ZnMg2Te3 (Cmc21)
functional: r²SCAN
modulus of elasticity in shear: 16 GPa
E: 42 GPa

ScBO3 (P21)
functional: r²SCAN
modulus of elasticity in shear: 82 GPa
E: 212 GPa

AuPd2Ni (P4/mmm)
functional: GGA-PBEsol
modulus of elasticity in shear: 64 GPa
E: 174 GPa

Al2AuPd8 (C2/m)
functional: r²SCAN
modulus of elasticity in shear: 50 GPa
E: 136 GPa

MnN (F-43m)
functional: r²SCAN
modulus of elasticity in shear: 38 GPa
E: 106 GPa

Mn3Ni2O8 (P-1)
functional: r²SCAN
modulus of elasticity in shear: 98 GPa
E: 248 GPa

Ni3CrMo2Si3 (Pnma)
functional: r²SCAN
modulus of elasticity in shear: 102.2 GPa
E: 264 GPa

Li2B3O4N (Cmc21)
functional: r²SCAN
modulus of elasticity in shear: 120 GPa
E: 295 GPa

Cs4Cu3AuTe14Se2 (P1)
functional: r2SCAN+rVV10
modulus of elasticity in shear: 11 GPa
E: 28 GPa

CrSeI (P3m1)
functional: r2SCAN+rVV10
modulus of elasticity in shear: 19 GPa
E: 48 GPa

WZnN2 (R3m)
functional: r²SCAN
modulus of elasticity in shear: 115 GPa
E: 305 GPa

TaCo2O6 (P42/mnm)
functional: r²SCAN
modulus of elasticity in shear: 116 GPa
E: 302 GPa

Tc7WTa2Zr6C8 (Pmm2)
functional: r²SCAN
modulus of elasticity in shear: 154.5 GPa
E: 389 GPa

Co2MnO6H (Pmn21)
functional: r²SCAN
modulus of elasticity in shear: 146 GPa
E: 359 GPa

L12 Ni3Ge (Pm-3m)
functional: r²SCAN
modulus of elasticity in shear: 99 GPa
E: 256 GPa

Ga4Co8Fe3Ta (P4/mmm)
functional: r²SCAN
modulus of elasticity in shear: 101 GPa
E: 258 GPa